Calculated properties

α-Al2O3 (R-3c), Hf on Al's site next to a vacancy of O, charge -1, spin 1, about C1 symmetry, nucleus: O with 4 Al at 1.86 to 1.96 Å, 3.44 Å from the atom with the most spin
functional: HSE06
remark: the ground state is unsure
net p spin on the atom (in its PAW sphere): 0.014 electrons

baddeleyite (zirconia), H_{i}–Sc_{Zr}, charge +1, spin 1/2, about C1 symmetry, nucleus: O with 2 Zr at 2.18 to 2.21 Å and 1 Sc at 2.27 Å, with the most spin
functional: HSE06
remark: a lower, rearranged state exists
net p spin on the atom (in its PAW sphere): 0.656 electrons

ferroelectric orthorhombic hafnium oxide, Zr_{Hf}–Sc_{Hf}, charge 0, spin 1/2, about C1 symmetry, nucleus: O with 3 Hf at 2.02 to 2.21 Å, 2.59 Å from the atom with the most spin
functional: HSE06
remark: the electron may be partly the host's own
net p spin on the atom (in its PAW sphere): 0.069 electrons